crystal	space group	method	result
ordered UGa1.5Al0.5	P63/mmc	r2SCAN meta-GGA	wavelength (dip in reflectance) 670 nm; reflectance (dip in reflectance) 55 %
Cs2VSeS2	C2/m	r2SCAN+rVV10	electrons per atom (filled shells, Cs 5p) 6.0; band centre from the valence band top (filled shells, Cs 5p) -8.64 eV; electrons per atom (filled shells, V 3d) 3.8; band centre from the valence band top (filled shells, V 3d) -2.49 eV; electrons per atom (filled shells, Se 4p) 4.9; band centre from the valence band top (filled shells, Se 4p) -2.07 eV